Relaxed structures from a DFT study of interstitial As in Zn4SeS3 (P-43m)

They can include metastable forms and reference structures, such as a clean host or a free molecule. Learned potentials proposed many of the starting structures, and made any amorphous part.

A periodic cell (AsS36Se12Zn48, atomic moments summing to 0.6 μB), relaxed in r2SCAN:
97
Lattice="5.4591 10.9182 5.4591 5.4591 5.4591 -10.9182 -5.4591 10.9182 -5.4591" pbc="T T T"
Se 0.018 16.38 -16.353
Zn 1.412 17.779 -14.958
As 2.854 20.899 -13.47
Zn 1.39 14.959 -12.34
Zn 4.066 17.755 -12.297
S 2.743 8.189 -10.928
Se 0.02 10.906 -10.926
S 2.733 13.64 -10.938
Se -0.009 16.339 -10.917
Se 5.457 16.379 -10.896
S 2.7 18.969 -10.799
Zn 6.649 12.659 -9.713
Zn 4.066 9.507 -9.504
Zn 1.416 12.314 -9.527
Zn -1.407 14.951 -9.523
Zn 3.988 15.025 -9.535
Zn 4.034 20.421 -9.54
Zn 1.355 17.678 -9.432
S 5.349 8.077 -8.171
S -2.653 10.931 -8.244
S 2.726 10.901 -8.195
S 0.044 13.663 -8.202
S 5.349 13.739 -8.167
S -0.009 19.068 -8.158
S 5.469 19.116 -8.207
S 2.734 21.82 -8.191
S 5.459 24.544 -8.2
S 2.727 16.365 -8.134
Zn 1.397 9.484 -6.872
Zn -1.314 12.266 -6.936
Zn 4.035 12.31 -6.881
Zn 6.856 14.988 -6.861
Zn 4.084 17.791 -6.87
Zn 1.393 20.421 -6.861
Zn 6.868 20.43 -6.875
Zn 4.068 23.212 -6.86
Zn 3.983 6.789 -6.814
Zn 1.397 14.992 -6.818
Zn 6.584 9.273 -6.604
S -2.709 13.513 -5.567
S -2.714 8.186 -5.453
Se 0.027 10.882 -5.47
S 2.752 13.654 -5.464
Se 5.47 16.398 -5.458
S 2.734 19.089 -5.476
S 2.737 24.552 -5.468
Se 0.003 5.451 -5.441
S 2.714 8.176 -5.439
Se 5.406 10.939 -5.411
S 8.164 13.732 -5.367
Se -0.014 16.361 -5.421
Zn -1.156 14.6 -4.216
Zn -1.4 9.515 -4.062
Zn 1.527 12.221 -4.115
Zn 4.076 14.99 -4.064
Zn 6.877 17.781 -4.062
Zn 4.082 20.4 -4.095
Zn 1.399 6.85 -4.036
Zn 4.063 9.464 -4.034
Zn 6.869 12.307 -4.036
Zn 9.524 15.02 -3.999
Zn 1.411 17.778 -4.035
S 0.018 2.722 -2.711
S 2.733 5.441 -2.725
S -0.013 8.187 -2.733
S -2.723 10.915 -2.722
S 2.804 10.907 -2.74
S 0.185 13.45 -2.71
S 5.455 13.646 -2.73
S 2.744 16.374 -2.722
S 8.141 16.359 -2.704
S 5.462 19.086 -2.737
S 0.183 19.279 -2.728
Zn 1.353 9.617 -1.495
Zn 1.44 4.044 -1.381
Zn -1.395 6.83 -1.405
Zn 4.015 6.841 -1.363
Zn 4.073 12.328 -1.38
Zn 1.413 14.956 -1.426
Zn 6.835 14.952 -1.382
Zn 4.073 17.767 -1.389
Zn 1.528 20.55 -1.367
Zn -1.218 18.124 -1.252
S 2.722 8.356 -0.154
Se -0.035 16.376 -0.054
Se 0.03 5.455 0.025
Se 5.492 10.943 -0.007
S 2.74 13.653 0.016
Zn 4.096 9.535 1.379
Zn 1.417 12.314 1.409
Zn 6.88 12.323 1.412
Zn 4.076 14.964 1.417
Zn 1.389 17.749 1.37
S 3.059 6.588 2.343
S 2.748 10.906 2.732
S 2.732 16.375 2.717
Zn 4.078 12.299 4.069

A periodic cell (AsS36Se12Zn48, charge +2, atomic moments summing to 0.6 μB), relaxed in r2SCAN:
97
Lattice="5.4591 10.9182 5.4591 5.4591 5.4591 -10.9182 -5.4591 10.9182 -5.4591" pbc="T T T"
Zn 1.408 17.896 -14.87
S 2.713 16.375 -13.658
S 0.017 13.625 -13.626
S 2.753 10.827 -13.544
Zn 4.077 12.309 -12.29
Zn 1.412 14.975 -12.286
Zn 4.062 17.767 -12.304
Zn 3.938 23.116 -12.295
Se 5.389 5.589 -10.941
Se 0.001 10.914 -10.884
Se 5.463 10.911 -10.9
S 2.745 13.644 -10.916
S -2.688 13.669 -10.944
Se 0.02 16.39 -10.921
S 2.722 19.09 -10.918
Se 5.441 21.804 -10.914
Zn 4.043 9.524 -9.523
Zn 1.451 12.301 -9.518
Zn 6.846 12.316 -9.506
Zn -1.39 15.015 -9.527
Zn 4.067 14.979 -9.508
Zn 1.409 17.777 -9.5
Zn 6.822 17.781 -9.546
Zn 4.03 20.403 -9.51
Zn 6.79 23.028 -9.327
S -2.643 11.198 -8.339
S 0.093 13.726 -8.251
S -0.003 8.176 -8.162
S 5.411 8.208 -8.152
S 2.74 10.911 -8.172
S 8.13 10.859 -8.193
S 5.457 13.641 -8.182
S 2.763 16.402 -8.187
S 8.156 16.384 -8.196
S 0.002 19.104 -8.182
S 5.45 19.099 -8.187
S 2.728 21.826 -8.188
Zn 1.468 15 -6.871
Zn 6.836 14.972 -6.863
Zn 1.392 20.431 -6.871
Zn 4.055 23.195 -6.851
Zn 4.046 6.835 -6.841
Zn 1.435 9.506 -6.848
Zn 6.828 9.497 -6.818
Zn 4.078 12.308 -6.843
Zn -1.186 12.546 -6.807
Zn 4.076 17.78 -6.843
Zn 6.819 20.379 -6.811
As -3.25 10.6 -6.252
S 2.735 8.179 -5.451
Se 0.013 10.91 -5.464
S 2.728 13.629 -5.462
S 8.187 13.64 -5.469
Se -0.009 16.328 -5.496
Se 5.449 16.361 -5.451
Se 0.083 5.385 -5.442
Se 5.464 10.918 -5.436
S -2.716 13.69 -5.448
S 2.713 19.104 -5.444
S 8.174 19.087 -5.427
S -2.562 7.803 -5.217
Zn 1.42 6.854 -4.052
Zn 4.069 9.512 -4.05
Zn 4.069 14.933 -4.076
Zn 1.426 17.672 -4.142
Zn 6.845 17.742 -4.059
Zn 4.098 20.367 -4.09
Zn -1.334 9.526 -3.975
Zn 1.42 12.316 -4.038
Zn 6.858 12.311 -4.044
Zn 9.511 14.881 -4.031
Zn -1.377 14.99 -4.021
S 8.229 16.362 -2.769
S -0.129 18.929 -2.826
S -0.009 2.781 -2.723
S 2.745 5.462 -2.724
S 0.03 8.167 -2.702
S 2.727 10.898 -2.727
S -0.005 13.629 -2.726
S 5.463 13.636 -2.724
S 2.734 16.343 -2.739
Zn 1.412 4.101 -1.393
Zn 4.072 6.861 -1.4
Zn 1.423 9.506 -1.375
Zn 4.037 12.313 -1.418
Zn 1.393 14.947 -1.406
Zn 6.905 14.946 -1.447
Zn 4.187 17.613 -1.442
Zn 1.278 19.263 -1.198
S 2.739 8.168 0.017
Se -0.007 10.898 -0.01
Se 5.449 10.915 -0.009
S 2.721 13.643 -0.003
Zn 6.739 12.48 1.271
Zn 4.003 9.573 1.369
Zn 4.036 14.98 1.381
Zn 3.965 12.413 3.954

A periodic cell (AsS18Se6Zn24, charge -1), relaxed in r2SCAN with forces of up to 0.14 eV/Å left:
49
Lattice="-5.4591 -5.4591 5.4591 -5.4591 5.4591 5.4591 -5.4591 0 -10.9182" pbc="T T T"
As -7.622 0.669 -8.567
Zn -6.754 1.558 -6.627
Zn -9.734 -1.766 -6.525
Se -10.809 0.072 -5.462
Se -5.413 0.017 -5.352
S -8.148 -2.838 -5.253
S -8.138 2.855 -5.333
Zn -12.23 -1.321 -4.065
Zn -12.163 3.92 -4.137
Zn -6.839 -1.386 -3.982
Zn -9.415 1.427 -4.006
Zn -9.574 -4.119 -3.918
S -5.438 -2.72 -2.684
S -10.8 -2.574 -2.673
S -2.793 -0.023 -2.685
S -13.561 0.065 -2.749
S -8.092 0.065 -2.665
S -10.826 2.705 -2.665
Zn -14.848 -1.375 -1.458
Zn -12.307 1.45 -1.353
Zn -6.844 -4.013 -1.341
Zn -4.041 -1.429 -1.325
Zn -9.427 -1.302 -1.336
Zn -6.765 1.444 -1.324
Zn -9.508 4.078 -1.324
Se -16.24 -0.051 -0.057
S -8.148 -2.681 0.048
Se -10.883 0.049 0.046
S -8.134 2.78 0.037
Se -5.376 0.052 0.062
Zn -4.005 1.692 1.316
Zn -9.487 1.472 1.401
Zn -6.851 4.167 1.424
Zn -9.476 -4.001 1.46
Zn -6.738 -1.422 1.457
Zn -12.284 -1.291 1.496
S -3.271 -1.247 2.511
S -8.125 0.044 2.63
S -5.438 2.846 2.7
S -5.646 -2.97 2.799
S -10.88 -2.661 2.764
S -13.638 0.02 2.854
Zn -6.745 1.368 3.928
Zn -9.487 -1.24 3.988
Zn -6.975 -4.19 4.202
S -8.127 -2.501 5.325
S -8.078 2.619 5.3
Se -10.875 0.068 5.48
Zn -9.447 1.509 6.882

A periodic cell (AsS36Se12Zn48, charge -1), relaxed in r2SCAN:
97
Lattice="5.4591 10.9182 5.4591 5.4591 5.4591 -10.9182 -5.4591 10.9182 -5.4591" pbc="T T T"
S 2.046 14.987 -13.861
Zn 4.139 17.846 -12.198
Zn 1.039 14.574 -11.966
Se -0.034 16.388 -10.887
S 2.739 19.144 -10.876
S 2.727 13.529 -10.77
Zn 4.12 9.508 -9.616
Zn 1.378 12.21 -9.45
Zn 4.071 14.948 -9.511
Zn -1.43 14.966 -9.52
Zn 1.423 17.776 -9.516
Zn 4.082 20.482 -9.52
S 2.823 10.867 -8.255
S 5.456 8.197 -8.241
S 0.005 13.648 -8.23
S 5.495 13.616 -8.214
S 2.746 16.372 -8.202
S 5.467 19.108 -8.208
S 2.614 21.723 -8.194
S 5.138 24.276 -8.106
Zn 1.521 9.456 -6.989
Zn 4.092 6.829 -6.929
Zn 6.875 9.485 -6.897
Zn -1.395 12.308 -6.903
Zn 4.085 12.289 -6.906
Zn 6.893 14.931 -6.888
Zn 1.403 14.963 -6.897
Zn 4.078 17.766 -6.882
Zn 1.327 20.345 -6.854
Zn 6.863 20.441 -6.888
Zn 3.829 23.033 -6.747
Se 0.167 10.913 -5.687
S -2.699 13.783 -5.655
S 2.772 8.158 -5.517
Se 5.468 10.892 -5.495
S 2.744 13.621 -5.528
S 8.205 13.614 -5.483
Se 5.486 16.344 -5.513
Se 0.007 16.371 -5.509
S 2.723 19.07 -5.474
S 8.208 19.097 -5.514
Se 5.437 21.774 -5.437
Zn -1.236 9.463 -4.3
Zn -4.034 12.477 -4.225
Zn 1.404 6.861 -4.139
Zn 4.048 9.514 -4.1
Zn 1.379 12.311 -4.112
Zn 6.868 12.283 -4.095
Zn 4.082 14.919 -4.139
Zn -1.376 14.951 -4.104
Zn 1.396 17.739 -4.083
Zn 6.912 17.731 -4.132
Zn 9.569 14.909 -4.02
Zn 4.052 20.375 -4.043
As -2.23 11.391 -3.183
S 2.719 5.495 -2.806
S 0.042 8.184 -2.796
S 5.416 8.153 -2.764
S 2.726 10.919 -2.77
S 5.466 13.617 -2.767
S 0.078 13.707 -2.755
S -2.715 16.349 -2.766
S 2.763 16.326 -2.824
S 8.203 16.341 -2.758
S -0.009 19.079 -2.764
S 5.523 19.051 -2.807
S 2.717 21.82 -2.76
Zn 1.376 4.13 -1.516
Zn -1.449 6.94 -1.464
Zn 4.109 17.705 -1.54
Zn 4.035 6.838 -1.429
Zn 1.396 9.518 -1.444
Zn 4.045 12.313 -1.429
Zn 6.857 14.948 -1.428
Zn 1.43 15.026 -1.419
Zn -1.383 17.732 -1.415
Zn 1.399 20.413 -1.423
S 2.809 19.031 -0.204
Se -0.002 5.498 -0.089
S 2.724 8.178 -0.036
Se 0.038 10.887 0.034
Se 5.433 10.897 -0.022
S 2.724 13.641 -0.022
S 8.123 13.623 0.038
Se 5.455 16.347 -0.04
Se 0.054 16.412 0.016
Se 0.01 21.813 -0.001
Zn 1.413 6.821 1.354
Zn 4.049 9.49 1.378
Zn 1.423 12.308 1.405
Zn 6.8 12.294 1.415
Zn 4.034 14.98 1.383
Zn 1.437 17.944 1.433
S 2.747 10.893 2.715
S 5.422 13.645 2.71
S 2.712 16.404 2.701
Zn 4.079 12.267 4.055

A periodic cell (AsS18Se6Zn24, charge -1), relaxed in r2SCAN with forces of up to 0.18 eV/Å left:
49
Lattice="-5.4591 -5.4591 5.4591 -5.4591 5.4591 5.4591 -5.4591 0 -10.9182" pbc="T T T"
S -8.157 -0.069 -8.057
Zn -9.539 -1.454 -6.793
Zn -6.83 1.417 -6.833
Se -5.455 -0.016 -5.462
S -8.111 2.803 -5.466
S -8.171 -2.721 -5.404
Se -10.805 0.13 -5.45
Zn -9.514 -4.039 -4.047
Zn -6.861 -1.364 -4.033
Zn -4.072 1.341 -4.023
Zn -9.434 1.501 -4.05
Zn -12.189 -1.297 -3.912
S -2.635 -0.077 -2.863
S -10.849 -2.71 -2.659
S -5.429 -2.664 -2.741
S -13.592 0.082 -2.688
S -8.164 0.052 -2.725
S -10.885 2.788 -2.737
Zn -9.477 4.139 -1.453
Zn -6.827 -3.981 -1.397
Zn -14.919 -1.351 -1.396
Zn -9.462 -1.345 -1.359
Zn -4.012 -1.276 -1.371
Zn -6.74 1.389 -1.372
Zn -12.284 1.485 -1.383
S -3.488 1.545 -0.256
S -8.133 2.788 -0.127
S -8.261 -2.792 0.02
Se -5.718 -0.278 0.04
Se -16.336 0.006 0.012
Se -10.879 0.075 -0.012
Zn -9.497 1.572 1.299
Zn -6.78 4.032 1.282
Zn -12.242 -1.348 1.398
Zn -1.406 -1.345 1.399
Zn -6.996 -1.572 1.55
Zn -4.34 1.071 1.694
S -5.276 -2.766 2.608
S -8.156 0.216 2.567
S -10.881 -2.687 2.706
S -13.59 0.058 2.709
S -5.421 2.793 2.744
Zn -6.716 -4.104 3.938
Zn -9.477 -1.182 3.898
Zn -6.816 1.447 4.037
As -7.636 -2.141 5.034
Se -10.882 0.055 5.401
S -8.116 2.79 5.406
Zn -9.384 1.401 6.746

A periodic cell (AsS18Se6Zn24, charge +1), relaxed in r2SCAN with forces of up to 0.19 eV/Å left:
49
Lattice="-5.4591 -5.4591 5.4591 -5.4591 5.4591 5.4591 -5.4591 0 -10.9182" pbc="T T T"
Se -5.499 0.043 -10.834
S -7.811 -0.425 -7.72
Zn -9.561 -1.606 -6.664
Zn -6.703 1.434 -6.66
S -8.202 2.736 -5.462
S -8.164 -2.862 -5.346
Se -5.356 -0.033 -5.348
Zn -9.509 1.364 -4.099
Zn -12.215 3.926 -4.066
Zn -9.53 -4.098 -3.951
Zn -12.316 -1.367 -4.037
Zn -6.838 -1.437 -4.048
S -8.235 -0.058 -2.8
S -10.963 -2.738 -2.709
S -2.746 0.059 -2.724
S -10.858 2.635 -2.708
Zn -3.987 -1.447 -1.469
Zn -6.972 1.408 -1.544
Zn -6.851 -4.05 -1.401
Zn -9.525 -1.411 -1.402
Zn -12.318 1.357 -1.391
Zn -9.525 4.043 -1.399
Zn -14.994 -1.32 -1.321
Se -5.565 -0.092 -0.216
S -8.171 -2.716 -0.008
Se -10.914 -0.024 -0.01
S -8.167 2.738 -0.04
As -4.627 2.113 0.623
Zn -9.53 1.442 1.308
Zn -9.496 -3.989 1.426
Zn -12.348 -1.364 1.391
Zn -6.853 -1.407 1.408
Zn -6.938 4.149 1.365
Zn -3.64 0.935 2.233
S -8.15 0.098 2.615
S -10.947 -2.697 2.696
S -5.42 -2.721 2.706
S -10.889 2.698 2.719
S -13.647 -0.02 2.776
S -5.684 2.951 2.95
Zn -9.555 -1.218 3.855
Zn -6.787 -4.096 3.994
Zn -6.936 1.399 4.106
S -8.039 -2.495 5.151
Se -10.904 0.024 5.447
Se -5.469 -0.005 5.43
S -8.215 2.741 5.505
Zn -9.512 1.387 6.862
S -8.21 -0.015 8.196

A periodic cell (AsS18Se6Zn24, charge +3), relaxed in r2SCAN with forces of up to 0.12 eV/Å left:
49
Lattice="-5.4591 -5.4591 5.4591 -5.4591 5.4591 5.4591 -5.4591 0 -10.9182" pbc="T T T"
Zn -9.482 -1.414 -6.871
Zn -6.942 1.339 -6.808
Se -5.47 0.009 -5.47
S -8.172 2.776 -5.504
S -8.202 -2.685 -5.401
Se -10.925 -0.03 -5.443
Se -10.899 5.444 -5.444
Zn -9.509 1.577 -4.153
Zn -9.452 -4.116 -4.105
Zn -6.774 -1.438 -4.056
Zn -4.076 1.32 -4.006
S -11.055 -2.741 -2.852
S -5.484 2.702 -2.777
As -10.875 -0.48 -2.663
S -13.567 -0.056 -2.742
S -2.729 -0.073 -2.737
S -8.207 -0.023 -2.728
S -10.916 2.74 -2.716
Zn -4.052 -1.422 -1.397
Zn -9.506 4.081 -1.376
Zn -6.796 1.481 -1.329
Zn -12.383 1.566 -1.34
Zn -8.872 -1.114 -0.801
Se -5.515 -0.078 -0.018
Se -10.919 -0.029 0.016
S -8.194 2.738 -0.003
S -8.037 -2.886 0.161
Zn -1.412 -1.397 1.387
Zn -4.135 1.311 1.394
Zn -6.843 4.03 1.411
Zn -6.746 -1.465 1.531
Zn -12.372 -1.445 1.452
Zn -9.422 1.461 1.466
S -13.642 0.006 2.743
S -8.167 -0.04 2.732
S -2.738 -0.012 2.721
S -10.905 2.688 2.738
S -5.449 2.685 2.733
S -5.376 -2.801 2.803
Zn -6.838 -4.161 4.008
Zn -9.576 -1.403 3.995
Zn -6.909 1.439 4.042
Zn -4.102 4.045 4.037
Zn -12.241 1.326 4.066
S -8.352 -2.914 5.283
Se -10.873 -0.052 5.494
S -8.176 2.732 5.467
Zn -7.15 -1.575 6.53
Zn -9.506 1.421 6.81

A periodic cell (AsS18Se6Zn24, charge +3), relaxed in r2SCAN with forces of up to 0.15 eV/Å left:
49
Lattice="-5.4591 -5.4591 5.4591 -5.4591 5.4591 5.4591 -5.4591 0 -10.9182" pbc="T T T"
Zn -6.813 -1.369 -9.474
S -8.17 -0.022 -8.176
Zn -6.844 1.379 -6.862
Zn -9.446 -1.376 -6.804
Zn -9.528 4.02 -6.848
Se -5.44 -0.03 -5.46
S -8.209 2.663 -5.507
S -8.172 -2.759 -5.44
Zn -9.584 -4.054 -4.127
Zn -6.937 -1.336 -4.085
Zn -9.561 1.4 -4.105
Zn -12.297 -1.433 -4.048
Zn -4.109 1.359 -4.046
S -8.221 0.029 -2.759
S -2.623 0.087 -2.821
S -10.906 -2.76 -2.727
S -13.622 -0.068 -2.693
S -10.969 2.659 -2.747
S -5.458 2.711 -2.739
S -5.508 -2.715 -2.642
Zn -9.553 -1.345 -1.488
Zn -3.775 -1.237 -1.473
Zn -6.94 1.429 -1.469
Zn -12.32 1.365 -1.377
Zn -9.612 3.955 -1.408
As -5.753 -2.656 -0.216
S -8.126 -2.752 -0.097
Se -10.917 -0.038 0.028
Se -5.48 0.001 -0.031
S -8.203 2.721 0.004
Zn -12.332 -1.51 1.315
Zn -9.498 1.357 1.347
Zn -6.862 3.992 1.4
Zn -3.977 1.411 1.482
Zn -6.772 -1.097 1.803
S -13.819 -0.201 2.557
S -5.437 -2.724 2.739
S -5.467 2.702 2.708
S -8.292 0.094 2.859
Zn -12.552 0.99 3.863
Zn -6.842 -4.034 4.108
Zn -9.526 -1.482 4.062
Zn -6.819 1.439 4.116
Se -10.939 -0.012 5.442
Se -5.48 -0.038 5.446
Se -5.482 5.431 5.415
S -8.207 -2.747 5.47
S -8.193 2.76 5.481
Zn -9.394 1.319 6.951

A periodic cell (AsS18Se6Zn24, atomic moments summing to 0.6 μB), relaxed in r2SCAN with forces of up to 0.19 eV/Å left:
49
Lattice="-5.4591 -5.4591 5.4591 -5.4591 5.4591 5.4591 -5.4591 0 -10.9182" pbc="T T T"
Zn -7.125 1.078 -6.811
S -8.132 -2.729 -5.476
Se -5.429 -0.03 -5.474
S -8.172 2.674 -5.486
Zn -9.255 -4.278 -4.233
Zn -6.808 -1.4 -4.052
Zn -9.512 1.404 -4.057
As -11.187 -3.548 -3.123
S -2.731 -0.028 -2.751
S -8.035 0.126 -2.772
S -5.456 -2.677 -2.667
S -10.899 2.711 -2.735
S -11.171 -1.619 -2.159
Zn -4.051 -1.361 -1.372
Zn -12.275 1.381 -1.407
Zn -6.751 1.485 -1.4
Zn -9.496 4.038 -1.419
Zn -9.207 -1.045 -1.206
S -8.158 -2.729 -0.03
Se -5.471 0.001 0.008
S -8.139 2.751 -0.004
Se -10.84 0.2 0.185
Zn -12.205 -1.462 1.311
Zn -9.484 -4.075 1.363
Zn -6.876 -1.391 1.41
Zn -4.051 1.348 1.409
Zn -6.82 4.068 1.395
Zn -9.427 1.544 1.527
S -5.583 -2.784 2.735
S -10.821 -2.724 2.689
S -2.926 -0.251 2.701
S -13.533 -0.125 2.706
S -5.442 2.697 2.689
S -8.153 0.025 2.75
Zn -9.488 -1.384 4.042
Zn -12.299 1.374 4.024
Zn -4.013 3.985 3.985
Zn -6.902 -4.127 4.094
Zn -4.191 -1.562 4.1
Zn -6.824 1.415 4.061
Se -10.907 -0.005 5.435
Se -5.442 0.006 5.443
S -8.201 2.717 5.432
Se -5.456 5.31 5.363
S -8.21 -2.731 5.472
Zn -7.001 -1.207 6.795
Zn -9.603 1.471 6.827
Zn -6.864 4.005 6.85
S -8.321 0.133 8.186

A periodic cell (AsS18Se6Zn24, atomic moments summing to 0.6 μB), relaxed in r2SCAN with forces of up to 0.18 eV/Å left:
49
Lattice="-5.4591 -5.4591 5.4591 -5.4591 5.4591 5.4591 -5.4591 0 -10.9182" pbc="T T T"
Zn -6.689 -1.131 -9.312
S -8.159 0.152 -8.018
Zn -9.4 -1.501 -6.9
Zn -6.809 1.483 -6.73
Zn -9.521 3.915 -6.734
Se -10.833 -0.18 -5.488
S -8.103 -2.78 -5.447
Se -5.443 -0.019 -5.431
S -8.189 2.686 -5.321
Zn -9.565 1.309 -4.067
Zn -9.437 -4.059 -4.034
Zn -12.284 -1.489 -4.038
Zn -6.819 -1.441 -4.036
S -2.684 0.056 -2.817
S -5.442 2.689 -2.751
S -10.866 -2.773 -2.701
S -8.189 -0.038 -2.746
S -10.941 2.69 -2.744
S -13.589 -0.232 -2.56
Zn -4.219 -1.096 -1.578
Zn -6.971 1.479 -1.463
Zn -9.49 -1.411 -1.403
Zn -12.291 1.328 -1.389
Zn -9.556 4.046 -1.408
S -8.15 -2.772 -0.072
Se -10.896 -0.053 0.019
Se -16.278 0.032 0.006
Se -5.628 0.155 -0.028
S -8.295 2.695 -0.004
S -3.092 -1.631 0.351
Zn -9.489 -4.033 1.338
Zn -6.759 -1.53 1.3
Zn -12.296 -1.41 1.444
Zn -9.494 1.311 1.435
Zn -4.021 1.364 1.368
Zn -6.948 3.945 1.393
S -8.143 -0.196 2.614
S -5.39 -2.826 2.712
S -5.404 2.721 2.681
S -13.629 -0.035 2.755
S -10.862 2.699 2.765
Zn -6.604 1.137 3.761
Zn -9.486 -1.475 4.045
Zn -6.816 -4.089 4.059
Zn -12.267 1.338 4.075
S -8.149 -2.782 5.447
Se -10.996 -0.194 5.448
As -8.09 1.759 5.47
Zn -9.634 0.976 7.087

A periodic cell (AsS36Se12Zn48, charge +2, atomic moments summing to 0.6 μB), relaxed in r2SCAN:
97
Lattice="5.4591 10.9182 5.4591 5.4591 5.4591 -10.9182 -5.4591 10.9182 -5.4591" pbc="T T T"
Se 0.022 16.349 -16.346
Zn 1.408 17.769 -14.959
S -0.009 13.665 -13.603
S 2.758 10.947 -13.549
Zn 1.415 14.996 -12.288
Zn 4.016 17.757 -12.283
Zn 4.113 12.378 -12.246
S 2.752 8.18 -10.904
Se 0.016 10.934 -10.903
S -2.724 13.642 -10.91
S 2.741 13.672 -10.892
Se 0.006 16.382 -10.908
S 2.713 19.11 -10.92
Se 5.45 21.78 -10.895
Zn 4.082 9.516 -9.518
Zn 1.419 12.324 -9.507
Zn -1.388 14.979 -9.521
Zn 4.07 14.996 -9.506
Zn 1.394 17.772 -9.503
Zn 4.002 20.36 -9.46
Zn 6.87 23.317 -9.411
Zn 6.751 17.648 -9.341
S 2.737 5.453 -8.176
S 5.468 8.181 -8.191
S 2.742 10.91 -8.203
S -0.003 13.641 -8.195
S 5.472 13.649 -8.198
S 2.73 16.382 -8.181
S 2.742 21.872 -8.217
S 8.22 16.334 -8.144
S 5.457 19.122 -8.141
Zn 4.079 6.855 -6.85
Zn 1.423 9.511 -6.884
Zn 6.841 9.518 -6.873
Zn -1.382 12.296 -6.883
Zn 4.072 12.303 -6.897
Zn 6.884 14.919 -6.856
Zn 1.388 14.971 -6.885
Zn 1.378 20.486 -6.925
Zn 9.529 17.741 -6.797
Zn 4.048 17.753 -6.846
Zn 6.867 20.433 -6.796
Zn 4.064 23.227 -6.832
S 2.758 19.205 -5.554
S 2.725 8.18 -5.473
Se -0.001 10.881 -5.492
Se 5.448 10.914 -5.473
S -2.73 13.599 -5.48
S 2.734 13.641 -5.498
Se -0.02 16.39 -5.497
Se 5.516 16.377 -5.496
S 8.232 13.613 -5.448
Zn 1.335 17.965 -4.267
Zn 4.121 14.948 -4.177
Zn -1.476 14.988 -4.164
Zn -1.388 9.517 -4.06
Zn 4.048 9.51 -4.084
Zn 1.435 12.265 -4.148
Zn 6.837 12.31 -4.085
Zn 6.884 17.764 -4.054
Zn 4.08 20.448 -4.066
Zn 1.42 6.878 -4.048
Zn 9.523 14.982 -4.041
S 2.813 16.595 -3.053
S -0.095 13.567 -2.873
S 0.017 19.139 -2.757
S 5.481 19.106 -2.753
S 2.728 5.454 -2.745
S 0.012 8.199 -2.73
S 5.449 8.203 -2.744
S -2.718 10.906 -2.729
S 2.725 10.929 -2.743
S 5.456 13.679 -2.742
S -2.715 16.367 -2.741
S 2.745 21.809 -2.731
S 0.11 2.654 -2.612
Zn 1.104 15.316 -2.313
Zn 4.133 12.262 -1.484
Zn -1.436 17.849 -1.511
Zn 1.463 4.079 -1.354
Zn 4.037 6.873 -1.438
Zn 1.411 9.528 -1.404
Zn 6.894 14.962 -1.394
Zn 4.101 17.838 -1.412
Zn 1.41 20.448 -1.393
As 2.389 15.546 -0.199
Se 0.031 5.458 0.014
S 2.732 8.195 -0.013
Se 0.011 10.929 -0.005
Se 5.469 10.933 0.004
Se 5.47 16.36 0.003
S 2.721 19.082 0.004
S 2.886 13.439 0.301
Zn 1.413 6.875 1.396
Zn 4.047 9.528 1.367
Zn 6.904 12.298 1.402
Zn 4.318 15.053 1.719

A periodic cell (AsS18Se6Zn24, charge +1), relaxed in r2SCAN with forces of up to 0.35 eV/Å left:
49
Lattice="-5.4591 -5.4591 5.4591 -5.4591 5.4591 5.4591 -5.4591 0 -10.9182" pbc="T T T"
Se -5.566 0.06 -10.712
As -7.785 0.774 -8.498
Zn -6.568 1.638 -6.608
Zn -9.681 -1.787 -6.502
Se -10.813 0.031 -5.456
Se -5.384 -0.002 -5.382
S -8.166 2.815 -5.395
S -8.103 -2.827 -5.268
Zn -12.161 3.657 -4.152
Zn -6.789 -1.381 -3.966
Zn -12.271 -1.27 -4.015
Zn -9.4 1.383 -4.016
Zn -9.487 -4.048 -3.867
S -10.786 -2.534 -2.666
S -8.08 0.048 -2.686
S -2.733 -0.02 -2.685
S -13.643 0.054 -2.655
S -10.805 2.655 -2.643
Zn -6.836 -4.028 -1.352
Zn -4.022 -1.415 -1.351
Zn -6.777 1.446 -1.367
Zn -14.968 -1.324 -1.328
Zn -9.379 -1.279 -1.305
Zn -12.275 1.395 -1.324
Zn -9.459 4.074 -1.348
S -8.128 -2.701 0.045
Se -5.388 0.048 0.025
S -8.127 2.759 0.021
Se -10.868 0.028 0.059
Zn -4.121 1.792 1.099
Zn -6.773 -1.396 1.432
Zn -9.486 1.482 1.394
Zn -6.848 4.115 1.415
Zn -9.454 -4.019 1.451
Zn -12.27 -1.34 1.462
S -3.23 -1.115 2.442
S -8.125 0.059 2.626
S -10.873 -2.691 2.739
S -5.405 2.821 2.748
S -5.556 -2.886 2.795
S -13.61 0 2.811
S -10.874 2.73 2.788
Zn -9.519 -1.226 3.927
Zn -6.747 1.324 3.944
Zn -6.988 -4.084 4.139
S -8.123 -2.431 5.307
S -8.13 2.563 5.336
Se -10.9 0.018 5.465
Zn -9.508 1.385 6.864
